Task: estimate the HSE06 on r²SCAN geometries result for an O atom (bonded to 1 In and 2 Ga; 2.86 Å from the defect) at an O vacancy holding two H (charge +2; as one H on metal and a hydroxyl; the missing O was bonded to 1 In, 1 Ga and 1 Zn; nearest metals Ga at 1.6 Å, Zn at 2.0 Å, Zn at 3.0 Å, In at 3.0 Å and In at 3.6 Å) in low-density amorphous structure of InGaZnO4 at 5.24 grams per cubic centimetre (remark: such values missed their lab check; a learned potential made the glass).
Answer: quadrupole coupling C_Q of ¹⁷O 5.54 MHz